{"compound": "PtSSe/PtS2 van der Waals bilayer sliding from AbC AcB to AbC BaC stacking, upper PtSSe layer with S facing PtS2, Se facing vacuum and Pt in between", "system": "stacking notation starts at the bottom, capitals mark anions, common in-plane lattice imposed on the layers", "method": "LDA", "remark": "not checked against measurements; the LDA lacks long-range dispersion", "interlayer binding energy per area in AbC AcB stacking [meV/Å^2]": 15.78}
{"compound": "hydroxylated monoclinic ZrO2 (-111) facet with 4.5 μ-OH groups per nm²", "system": "surface O atom (bonded to 2 Zr, and to O of the adsorbate; 0.3 Å below the adsorbate-free surface's top heavy atom) beside adsorbed atomic O, at a coverage of 0.75/nm²", "method": "HSE06 ΔSCF on r2SCAN+rVV10 geometries", "remark": "its lab check passed, but had no case like this; a bond of the surface opens; less sure, as electrons probably drifted into a level that the hole pulls down", "binding energy Eb of the oxygen 1s level with respect to the vacuum level of the surface without adsorbates (calibrated to one measured line) [eV]": 536.67, "O 1s core-level shift with respect to the substrate line [eV]": 2.04}
{"compound": "C-substituted AlAs (F-43m, 1.56% C occupancy on the As site, 3.4×10²⁰ cm⁻³)", "system": "periodic dopants in charge state q = 0, undoped lattice parameters from r2SCAN, w/o SOC", "method": "LAK on r2SCAN geometries", "remark": "not checked against measurements", "number of delocalised holes introduced per dopant": 1}
{"compound": "hexagonal tungsten monocarbide", "space_group": "P-6m2", "system": "WC-type phase, hydrostatic tensile preload held at 2 GPa, fully relaxed shear on the (0001) plane in the [1-100] direction, stress and strain zeroed after preloading", "method": "r2SCAN", "strain perpendicular to the slip plane at a shear strain of 15.5% [%]": 0.8, "strain perpendicular to the slip plane at a shear strain of 17.5% [%]": 1.0, "strain perpendicular to the slip plane at a shear strain of 21% [%]": 1.2}
{"compound": "4H-carborundum", "space_group": "P63mc", "system": "carbon-on-silicon antisite paired with a vanadium dopant on a silicon site, 4H polytype, charge 0, spin 1/2, on the quasi-cubic site of Si and the quasi-cubic site of Si, about C1 symmetry, nucleus: Si with 4 C at 1.87 to 1.89 Å, 3.06 Å from the atom with the most spin", "method": "DD-PBE0 on HSE06 geometries", "Voronoi atomic spin population ρ [electrons]": 0.011}
{"compound": "amorphous In-Zn oxide (In:Zn = 2:1)", "system": "O atom (bonded to 2 In and 2 Zn; 3.40 Å from the defect) at interstitial H (charge -1; as a hydroxyl; nearest metals Zn at 2.4 Å, In at 2.8 Å, In at 2.9 Å, In at 3.0 Å and In at 3.1 Å)", "method": "HSE06 on r2SCAN geometries", "remark": "such values missed their lab check; a learned potential made the glass; metals trap two of the electrons, and in HSE06 such forms are almost never as stable as charge +1", "NQCC C_Q for ¹⁷O [MHz]": 3.35}
{"compound": "wurtzite Al0.75Sc0.25N with O on 6.25% of the anion sites and compensating vacancies on 2.08% of the cation sites", "system": "(0001) film at +3% biaxial strain, one quasi-random Al35Sc12N45O3 cell, uniform polarization reversal through the layered hexagonal structure", "method": "r2SCAN+rVV10", "volume per cation at the transition state [Å³]": 20.63, "lattice parameter ratio c/a of the transition-state structure": 1.304, "calculated band gap Eg (at the transition state) [eV]": 2.34}
{"compound": "amorphous indium gallium zinc oxide with an atomic ratio of In:Ga:Zn = 2:3:1", "system": "O atom (of a hydroxyl; neighbours Ga at 1.89 Å (which has 4 O), Ga at 2.11 Å (5 O); H at 0.971 Å; 0.97 Å from the defect) at interstitial H (charge +1; as a hydroxyl; nearest metals Ga at 2.4 Å, Ga at 2.5 Å, Ga at 3.2 Å, Ga at 3.2 Å and In at 3.5 Å), smeared by 1 eV, energy axis anchored to the peak position measured for ZnO", "method": "r2SCAN with half a core hole", "remark": "such values missed their lab check; a learned potential made the glass; includes a lasting rearrangement of the glass", "O K-edge onset energy (σ = 0.25 Mb) [eV]": 534.56, "O K-edge XAS centroid (528–548 eV) [eV]": 540.03, "oxygen K-edge absorption peak energy (1st of 2 peaks) [eV]": 537.1, "position of the 2nd of 2 oxygen K-edge absorption peaks [eV]": 539.0}
{"compound": "the reaction C2H5* → CH3* + CH2* on Si/Ti-terminated C54-TiSi2(131) (axes a < b < c)", "method": "harmonic transition-state theory on rev-vdW-DF2", "remark": "this method missed its lab check on barriers", "log10 kf(200 °C) in s⁻¹": 3.4, "log10 kf(300 °C) in s⁻¹": 5.2, "log10 kf(400 °C) in s⁻¹": 6.5, "base-10 logarithm of the per-site reverse rate constant in s⁻¹ at 300 °C and unit coverages": 2.9}
{"compound": "CH3CH2OH* → CH3CH2O* + H* step on the (0001) facet of Ru precovered with 1.3 hfac per nm²", "system": "1.59 nm² cell, hfac: hexafluoroacetylacetonate", "method": "RPBE//rev-vdW-DF2", "remark": "the barrier may be too high, as the path starts above the reactants' lowest state; any barrier to entering the layer is left out", "ETS relative to the gas-phase reactant [eV]": 0.95}
{"compound": "V_O near the orthorhombic HfO2(100)/amorphous SiO2 interface", "system": "in o-HfO2, 0.3 Å away from interface 1", "method": "TASK", "remark": "one site in one model; a metastable level in HSE06; includes a wider rearrangement of the stack; the same calculation in HSE06 missed its lab check", "(+2/+1) charge transition level above the VBM of orthorhombic HfO2 [eV]": 4.94, "(+1/0) charge transition level above the VBM of orthorhombic HfO2 [eV]": 2.38}
{"compound": "cubic ruthenium monoaluminide", "space_group": "Pm-3m", "system": "antisite mixing between the sublattices, S = 0.91 on a scale from 0 (random) to 1 (ordered), ferromagnetic start, no lattice vibrations, directional average", "method": "LDA + Kubo-Greenwood on PBEsol geometries", "remark": "not checked against measurements", "residual electrical resistivity of the up-spin subband alone (initial moments taken as spin up) [μΩ cm]": 91, "residual resistivity ρ_↓ of the spin channel antiparallel to the initial magnetic moments [μΩ cm]": 90}
{"compound": "Mg3CdTe4", "space_group": "P-43m", "system": "interstitial Au, an ordered alloy", "method": "HSE06", "nearest-neighbor Au-Te distance (charge state +1) [Å]": 2.74}
{"compound": "zinc-blende ZnSe", "space_group": "F-43m", "system": "germanium dopant on a zinc site (GeZn), minimum-energy configuration at every charge state", "method": "HSE06", "remark": "not checked against measurements", "triply degenerate eigenvalue of the elastic dipole tensor (q = +1, EF = Ev, > 0 for dilatation of the crystal) [eV]": 4.5}
{"compound": "ordered inverse spinel dizinc stannate", "space_group": "P4122", "system": "silver at an interstitial site (Ag_i), using elemental reference phases for the atomic chemical potentials", "method": "HSE06", "remark": "a lower state may be missing; not checked against measurements", "defect formation enthalpy with the Fermi energy at midgap [eV]": 2.72, "ground-state defect charge for EF − EV = Eg/2 [e]": 1, "formation energy (charge +2, Fermi level at VBM) [eV]": 0.19, "formation energy (charge +1, Fermi level at VBM) [eV]": 1.06}
{"compound": "amorphous indium gallium zinc oxide with an atomic ratio of In:Ga:Zn = 1:4:1", "system": "Ga atom (bonded to 4 O; 2.77 Å from the defect) at an O vacancy with one H 2.0 Å away (charge -1; as H on metal; the missing O was bonded to 1 In and 2 Ga; the metals nearest to the vacant site are Ga at 1.5 Å, In at 1.6 Å, Ga at 2.3 Å, Ga at 3.3 Å and Zn at 3.6 Å)", "method": "r2SCAN", "remark": "such values missed their lab check; a learned potential made the glass; metals trap two of the electrons, and in HSE06 such forms are almost never as stable as charge +1", "NQCC C_Q for Ga-71 [MHz]": 16.1, "asymmetry ηQ of the quadrupole coupling tensor": 0.66}